amorphous mixed oxide of indium, gallium and zinc in the atomic proportions 3:2:1, O atom (of a hydroxyl; neighbours Ga at 2.10 Å (which has 5 O), In at 2.14 Å (5 O), In at 2.33 Å (6 O); H at 0.973 Å; 0.97 Å from the defect) at interstitial H (charge -1; as a hydroxyl; nearest metals Ga at 2.6 Å, In at 2.7 Å, In at 2.8 Å, In at 3.0 Å and In at 3.4 Å)
functional: LAK ΔSCF on r2SCAN geometries
remark: a learned potential made the glass; it may ionize in a larger cell; metals trap two of the electrons, and in HSE06 such forms are almost never as stable as charge +1; without the cell's charged background, about 0.2 eV higher per unit of positive charge
EB(O 1s) − ⟨EB(O 1s, defect-free film)⟩: 1.68 eV

cubic Y2O3 (Ia-3), Hf on Y's site next to a vacancy of O, in its lowest form at each charge
functional: HSEsol
remark: the supercell may bias an open shell's anisotropy; not checked against measurements
minimum principal component of the elastic dipole tensor for q = 0 (positive = expansive): -6.7 eV
P2 (q = 0), elastic dipole tensor eigenvalue with P1 ≤ P2 ≤ P3 (positive for expansion): -4.2 eV
highest principal component of the elastic dipole tensor, P_max (charge state 0, positive for expansion of the host): -2.3 eV

bare m-HfO₂(001) surface, C atom (bonded to 3 F and C; C-F 1.33 to 1.36 Å, C-C 1.51 Å) of intact adsorbed hexafluoroacetylacetone (enol), coverage = 0.95/nm2
functional: r2SCAN on r2SCAN+rVV10 geometries
remark: the surface is metastable, as it has a lower form; at best metastable, as a reacted form is lower; a bond of the surface opens
C Bader charge (ground state): 1.81 e
QTAIM charge of C in the presence of the core hole, including the hole's charge: 0.84 e
ΔN_Bader of the adsorbate (core-hole state minus ground state, overestimates charge transfer): 0.16

clean Ge(001)-(2×1) surface, reaction SiF4(g) → SiF3* + F* (dissociative adsorption; the two halves go to the two atoms of one dimer) at whichever two nearby dimer atoms give the lowest path (bare Ge and bare Ge), lateral cell area of 2.56 nm²
functional: rev-vdW-DF2//r2SCAN+rVV10
remark: r2SCAN+rVV10 missed its lab check on barriers
ΔE‡ (from the adsorbed state): 0.76 eV
transition-state energy relative to the separated reactants: 0.52 eV
energy barrier of the reverse step: 0.80 eV
energetic span of the reaction path (largest rise from any state to a later one): 0.76 eV

CH₃N* → CH₂N* + H* step on a η2-CuAl(001) slab with Al/Cu termination, Miller indices referred to axes b < c < a
functional: RPBE//rev-vdW-DF2
activation energy from the adsorbed reactant: 0.45 eV

amorphous mixed oxide of indium, gallium and zinc in the atomic proportions 1:3:6, O atom (neighbours Ga at 1.94 Å (which has 4 O), Zn at 1.96 Å (4 O), Zn at 1.97 Å (4 O), Zn at 2.01 Å (3 O); 2.57 Å from the defect) at an O vacancy (charge +2; the missing O was bonded to 4 Zn; nearest metals Zn at 2.4 Å, Zn at 2.8 Å, Zn at 3.0 Å, Zn at 3.1 Å and Ga at 3.6 Å)
functional: LAK on r2SCAN geometries
remark: such values missed their lab check; a learned potential made the glass; includes a lasting rearrangement of the glass
¹⁷O NMR quadrupolar coupling parameter C_Q: 3.19 MHz
ηQ: 0.68

RhSi (Pnma, orthorhombic), cadmium diffusion via vacancies, at a Si lattice site with a paired Si vacancy, cell axes ordered b < a < c
functional: PBEsol on r2SCAN geometries
remark: not checked against measurements
binding energy of the solute–vacancy pair (positive values mean binding): 0.40 eV

amorphous mixed oxide of indium, gallium and zinc in the atomic proportions 5:1:6, Zn atom (bonded to 4 O; 3.30 Å from the defect) at interstitial H (charge -1; as H on metal; nearest metals Zn at 1.6 Å, In at 2.6 Å, Zn at 2.7 Å, Ga at 3.1 Å and Zn at 3.1 Å)
functional: LAK on r2SCAN geometries
remark: such values missed their lab check; a learned potential made the glass; usually not the lowest form at this charge; includes a lasting rearrangement of the glass
⁶⁷Zn quadrupole coupling constant (C_Q): 20.9 MHz

Pb monomer on Ir(100)
functional: RPBE
remark: the same calculation in r2SCAN+rVV10 missed its lab check on barriers
hopping barrier along the easiest diffusion direction: 0.457 eV

(001)-oriented polar orthorhombic Hf₀.₅Zr₀.₅O₂ film (space group Pca2_1) between two short-circuited TaC(110) electrodes, abrupt monodomain MFM stack, ordered alloy of 8 cation layers, rs-TaC strained to the ferroelectric's lattice, P with respect to cubic fluorite
functional: TASK on r2SCAN+rVV10 geometries
remark: the same calculation in HSE06 missed its lab check
n-type SBH (polarization away from the interface): 2.28 eV
conduction-band offset from the electrode Fermi level (P toward the interface): 1.01 eV
hole Schottky barrier height with polarization pointing away from the interface: 3.02 eV
hole SBH at the interface on the head side of the polarization vector: 4.29 eV

Cl atom on the mixed Co/Si-terminated CoSi(100) surface bearing 3.4 N(CH₃)₂/nm², lateral cell area: 1.17 nm²
functional: rev-vdW-DF2
q_Bader(ads): -0.59 e
adsorbate-induced work function change: 0.41 eV
highest harmonic vibrational frequency of the adsorbate: 231 1/cm

GaAs (F-43m), Ti on Ga's site at the As core of the Lomer edge dislocation, Burgers vector 1/2⟨110⟩, line along ⟨110⟩, glide plane (001), core structure: 5/7 ring, one defect per 16.0 Å of line
functional: dielectric-dependent r2SCAN hybrid on r2SCAN geometries
remark: the same calculation in r2SCAN missed its lab check in Si; may be much too strong, as the cell's other dislocations add to the shear; includes the potential of a charged line, which depends on the cell; the crystal between the cell's cores is strongly sheared
binding energy of the defect to the dislocation, positive for attraction, Fermi level 47% of the way from VBM to CBM, charge state -1 at the core vs 0 in the bulk: 0.81 eV

CH₂CCHNH₂* → CH₂CCHNH* + H* on θ-CuAl₂(101) (Al/Cu-terminated)
functional: optB88-vdW//rev-vdW-DF2
remark: the same calculation in rev-vdW-DF2 missed its lab check
activation energy from the adsorbed reactant: 0.84 eV
transition-state level on the energy profile, with the gas-phase reactant as zero: -1.35 eV

amorphous gallium-zinc oxide (2:1 Ga:Zn), O atom (bonded to 3 Ga; 3.75 Å from the defect) at interstitial H (charge +1; as a hydroxyl; nearest metals Zn at 2.3 Å, Ga at 2.4 Å, Ga at 2.9 Å, Zn at 3.0 Å and Ga at 3.1 Å)
functional: LAK on r2SCAN geometries
remark: such values missed their lab check; a learned potential made the glass; includes a lasting rearrangement of the glass
¹⁷O NMR quadrupolar coupling parameter C_Q: 4.77 MHz

Co substituting for Cu at the coincidence interface of Al-terminated θ-CuAl2(001) with Ti(0001), substitution on the most open Cu site at one solute atom per 1.08 nm², 3:15 surface-cell supercell, twisted 15°, Ti strained by 0.1% and -3.6%
functional: DFT (r2SCAN)
remark: not checked against measurements; an idealized interface, with no sites tried inside the Ti; the partner has distorted; the host has moments that may be an artifact; the interface was relaxed in a higher electronic state
segregation energy E_seg (zero: solute substituting in bulk CuAl₂, negative: bound): 0.17 eV

SiHI₂ on Si-terminated NbSi₂(101̄2) with a preadsorbed CH₃O density of 7.8 × 10¹⁴ cm⁻², lateral cell area: 1.53 nm²
functional: RPBE//rev-vdW-DF2
remark: the same calculation in rev-vdW-DF2 missed its lab check on clean surfaces; the surface itself rearranges; includes a transfer of charge that depends on the cell, and is probably overstated; an adsorbed state may be short-lived; it binds differently on the clean surface
ΔE_ads relative to the clean surface (positive = weaker adsorption): 1.01 eV

amorphous mixed oxide of indium, gallium and zinc in the atomic proportions 4:1:1, O atom (bonded to 3 In; 3.81 Å from the defect) at interstitial H (charge -1; as H on metal; nearest metals In at 1.8 Å, In at 2.1 Å, Zn at 3.0 Å, In at 3.1 Å and In at 3.4 Å)
functional: HSE06 on r2SCAN geometries
remark: such values missed their lab check; a learned potential made the glass; usually not the lowest form at this charge
¹⁷O NMR quadrupolar coupling parameter C_Q: 3.63 MHz

heavily lanthanum-doped β-Ga₂O₃ (C2/m) with dopants occupying 8.33% of the gallium sites (3.2×10²¹ atoms/cm³), r2SCAN cell dimensions of the dopant-free crystal, periodic neutral dopants on 6-coordinate sites with O ligands, spin-orbit effects excluded
functional: TASK on r2SCAN geometries
remark: not checked against measurements; the host is distorted throughout the cell
free-carrier-to-dopant ratio n_free/N_dop (carriers in host bands): 0.00

substitutional tungsten at the Hf site in the 180° polarization domain wall lying on (100) in Pca2_1 HfO₂, tetragonal component reversed, polar layers kept in register, charge +2, site (0, 0, 0) in fractional coordinates of the non-polar parent cell, 51 Å² of wall for each defect, switching path with O crossing the cation plane
functional: HSE06 on r2SCAN+rVV10 geometries
remark: not checked against measurements; uncorrected for its images' field, which can attract the wall
easier-direction activation barrier for a domain-wall step across the defect: 0.202 eV
ΔE‡ of the domain-wall step through the defect, harder direction: 0.287 eV
overall energy barrier for the domain wall to pass the defect, easier direction: 0.261 eV
overall activation energy for the domain wall to cross the defect, harder direction: 0.287 eV

the reaction HCHO* → CH2* + O* on Rh(111) precovered with 3.0 CH2CHCH2 per nm², 1.01 nm² cell
functional: r2SCAN+rVV10//rev-vdW-DF2
remark: the same calculation in rev-vdW-DF2 missed its lab check on clean surfaces' barriers; the slab's lower magnetic state isn't used
activation energy from the adsorbed reactant: 1.16 eV
reverse reaction barrier with respect to separately adsorbed products: 1.47 eV
ΔEa,app (covered − clean), with gas-phase reference states: 0.02 eV

ordered Mg₀.₁₂₅Zn₀.₈₇₅Se (F4̄3m, cubic), chromium interstitial (Crᵢ), chemically ordered alloy
functional: hybrid DFT (HSE06)
remark: a lower state may be missing; less sure for a partly filled d or f shell; the host's gap may be too narrow; this method missed its lab check
(+2/+1) defect level above the top of the valence band: 0.93 eV
(+2/+1) defect level below the bottom of the conduction band: 1.57 eV

modified H:Si(110), 1 ML H on top Si sites plus 9.6 H per nm², recoil ejection of SiH3 from the surface, one run with SiH₃ recoiling as a unit at an initial 8.292 eV along the outward normal, bound to the surface by 1 Si–Si bond, its Si starting 2.44 Å below the uppermost atom, 1.25 nm² supercell at 0 K
functional: r2SCAN molecular dynamics
kinetic energy of the SiH₃ centre-of-mass motion normal to the surface after 7.39 fs: 7.87 eV
kinetic energy of the SiH₃ centre-of-mass motion normal to the surface after 14.99 fs: 7.12 eV
kinetic energy of the SiH₃ centre-of-mass motion normal to the surface after 22.61 fs: 6.75 eV
kinetic energy of the SiH₃ centre-of-mass motion normal to the surface after 29.8 fs: 6.64 eV
kinetic energy of the SiH₃ centre-of-mass motion normal to the surface after 37.55 fs: 6.54 eV
kinetic energy of the SiH₃ centre-of-mass motion normal to the surface after 45.65 fs: 6.30 eV

gas-phase dissociative electron attachment e⁻ + SnH(OMe)3 → SnH(OMe)2⁻ + OCH3
functional: CCSD(T)//ωB97X-D3(BJ)
remark: not checked against measurements
thermodynamic energy threshold E_thr at 0 K: 0.81 eV

CH3CH(CH3)OH adsorbed on Ru(0001) precovered with 1.9 chd per nm², 1.59 nm² cell, chd: 1,3-cyclohexadiene
functional: RPBE//rev-vdW-DF2
remark: the same calculation in rev-vdW-DF2 missed its lab check on clean surfaces
adsorption energy E_ads (negative = bound): 0.29 eV

amorphous indium-zinc oxide (2:1 In:Zn), O atom (bonded to 3 In; to 3 In and 1 Zn without the defect; 3.33 Å from the defect) at interstitial H (charge -1; as H on metal; nearest metals Zn at 1.6 Å, Zn at 2.4 Å, In at 2.7 Å, In at 3.3 Å and In at 3.4 Å)
functional: LAK on r2SCAN geometries
remark: such values missed their lab check; a learned potential made the glass; usually not the lowest form at this charge; the sign means little, as η is near 1
¹⁷O NMR quadrupolar coupling parameter C_Q: 3.37 MHz

m-O₂Zr, germanium substitutional on zirconium complexed with a germanium substitutional on zirconium (Ge_Zr–Ge_Zr), charge +1, spin 1/2, about Ci symmetry, nucleus: Zr with 7 O at 2.04 to 2.29 Å, 4.81 Å from the atom with the most spin, mean of 2 alike
functional: DD-PBE0 on HSE06 geometries
remark: the isotropic part is numerically unsure by about 3 MHz; the isotropic part lacks core polarization
isotropic ⁹¹Zr HFCC: 0.61 MHz

HfO₂:(Y,P) in the polar Pca2₁ phase, on 3.12% and 3.12% of cation sites respectively, zero stress, one Hf₃₀YPO₆₄ SQS supercell, coherent switching path through the t-phase
functional: DFT (LDA)
remark: not checked against measurements; probably an upper bound
polarization switching barrier: 29.0 meV per formula unit

Si diffusion along the coincidence interface of Cu(111) with Si-terminated 3C-SiC(111), domain-matched at 13:9 surface unit cells, 13.9° twist, SiC carrying strains of -1.4% and -1.4%
functional: DFT-PBEsol
remark: the same calculation in r2SCAN missed its lab check; an idealized interface; may depend on the cell's width
Si interstitial(cy) migration barrier along [1̄01]: 0.97 eV
Si interstitial(cy) migration barrier along [12̄1]: 0.97 eV

β-Ga2O3 (C2/m), S on O's site next to a vacancy of Ga, on the Ga site with 4 O neighbours at a mean 1.84 Å and the O site with 3 Ga neighbours at a mean 1.91 Å, net spin 0 μB at charge -1 and 1 μB at charge -2, in a metastable form at charge -1
functional: DD-r2SCAN
remark: the same atoms are lower as another defect; a lower electronic state was found; one charge is never the lowest (negative U); the host also self-traps holes; such values missed their lab check
Eem for hole capture at q = -2 (vertical, if radiative): 0.80 eV

a 3-atom Ta cluster on monolayer MoTe2, lowest heaped or upright form
functional: r2SCAN+rVV10
minimum Ta–Ta distance within the cluster: 2.50 Å
d_min to surface Te: 2.65 Å
overall charge state of the cluster from Bader charge analysis: 1.05 e
cluster net spin magnetic moment from Hirshfeld analysis: 0.8 μB
adhesion energy of the cluster to the support, without cluster relaxation energy (positive = attractive): 3.32 eV

Zn₂SnO₄ (P₄₁₂₂) with 6.25% Ti substitution for Zn (1.5×10²¹ cm⁻³), neutral dopant in a periodic supercell, site coordinated by 6 O, undoped r2SCAN lattice parameters, site symmetry 2, without SOC
functional: LAK on r2SCAN geometries
remark: not checked against measurements
EF − E_CBM of the pure host at equal electron concentration with a homogeneous compensating background charge: 1.366 eV

α-cristobalite SiO₂(101) surface with 4.9 single silanol groups per nm², band of the O-H stretch of OH bonded to Hf (the highest in wavenumber of 3 such; one mode per cell) at the reacting site before the step Hf-O-H* + SiH(NMe2)3 → Hf-O-SiH(NMe2)2* + HNMe2 (earlier: HfCl4 binds at O-H and loses Cl as HCl, then H2O replaces the grafted group's Cl with OH, releasing HCl (three times)), A_cell = 1.6 nm²
functional: r2SCAN+rVV10
remark: such values missed their lab check in r2SCAN+rVV10
ν̃_harm: 3928 1/cm
Morse-corrected vibrational frequency: 3743 1/cm
vibrational wavenumber in the harmonic approximation with hydrogen exchanged for deuterium: 2864 1/cm